- Cu2O (copper(I) oxide) (space group Pbcm), (111)-oriented surface: r2SCAN+U+rVV10 specific surface energy 0.79 J/m2
- Fe2MnAl (space group I4/mmm), (112) surface: r2SCAN specific surface energy 1.90 J/m2
- strontium calcium oxide (SrCaO2) (space group P4/mmm), (001)-oriented surface: r2SCAN specific surface energy 0.67 J/m2
- Ni2Si3P3 (space group R-3), (10-11)-oriented surface, non-spin-polarized: r2SCAN specific surface energy 1.26 J/m2
- rock-salt thorium mononitride, (100)-oriented surface: r2SCAN specific surface energy 1.25 J/m2
- TaMo7Ge16 (space group I4/mmm), (110) surface: r2SCAN specific surface energy 1.82 J/m2
- Ta-Ni-Rh compound Ta10Ni2Rh3 (space group Pnnm), (100)-oriented surface, non-spin-polarized: r2SCAN specific surface energy 2.80 J/m2
- CaY3ZnGaSe8 (space group Pmn21), (101) surface: r2SCAN+rVV10 specific surface energy 0.66 J/m2
- antiperovskite Fe3ZnC, (210)-oriented surface: r2SCAN specific surface energy 1.88 J/m2
- KTaO3 (space group Pm-3m), (310) surface: r2SCAN+rVV10 specific surface energy 1.34 J/m2
- sulvanite-type Cu3VTe4 (space group P-43m), (100) surface: r2SCAN (remark: may be polar) specific surface energy 0.51 J/m2
- Zn3(BO3)2 (zinc orthoborate) (space group R-3c), (10-14)-oriented surface: r2SCAN (remark: perhaps lowered by a distortion) specific surface energy 0.52 J/m2
- Nb3Co3CuInSn2 (space group Imm2), (100)-oriented surface, non-spin-polarized: r2SCAN specific surface energy 2.04 J/m2
- Ag2Te2Se (space group R-3m), (110)-oriented surface: r2SCAN+rVV10 specific surface energy 0.38 J/m2
- Fe-Rh-Zn compound Fe2Rh3Zn (space group P-3m1), (11-20)-oriented surface: r2SCAN specific surface energy 2.24 J/m2
- CsKAl6O4N4 (space group I-42d), (116)-oriented surface: r2SCAN+rVV10 (remark: may be polar) specific surface energy 1.89 J/m2
- Y-Pd compound Y3Pd4 (space group R-3), (4-3-11)-oriented surface: r2SCAN specific surface energy 1.24 J/m2
- As4S4 (tetraarsenic tetrasulfide) (space group C2/c), (100)-oriented surface: r2SCAN+rVV10 specific surface energy 0.17 J/m2
- Nb3Ag (space group Pm-3n), (321) surface: r2SCAN specific surface energy 2.22 J/m2
- Ta-Nb-Re compound Ta3NbRe4 (space group I4/mmm), (103)-oriented surface: r2SCAN specific surface energy 3.74 J/m2
- Ba3SrAg8Si4S16 (space group P-42m), (001)-oriented surface: r2SCAN+rVV10 (remark: may be polar) specific surface energy 0.93 J/m2
- CsCl-type YIr, (221)-oriented surface: r2SCAN specific surface energy 1.69 J/m2
- R-niobium(V) oxide, (111)-oriented surface: r2SCAN+rVV10 specific surface energy 0.97 J/m2
- Ti2NF2 (space group P-3m1), (0001) surface: r2SCAN specific surface energy 0.04 J/m2
- TiWCo6 (space group Fm-3m), (111) surface: r2SCAN specific surface energy 2.54 J/m2
- epsilon-dititanium nitride (space group P42/mnm), (211)-oriented surface: r2SCAN specific surface energy 2.66 J/m2
- cadmium beryllium selenide (CdBe2Se3) (space group Fdd2), (100)-oriented surface: r2SCAN specific surface energy 0.39 J/m2
- Cu2S (space group P-31c), (20-21) surface: r2SCAN (remark: perhaps lowered by a distortion) specific surface energy 0.17 J/m2
- Ti3GeO8 (space group P-4m2), (201)-oriented surface: r2SCAN specific surface energy 0.93 J/m2
- LaNiC2 (space group Amm2), (102) surface, no spin: r2SCAN specific surface energy 1.22 J/m2
- lanthanum gallium aluminum oxide (La8GaAl7O24) (space group Pm-3m), (110)-oriented surface: r2SCAN specific surface energy 1.96 J/m2
- ZnAl2SeS3 (space group Pnma), (001)-oriented surface: r2SCAN+rVV10 specific surface energy 0.22 J/m2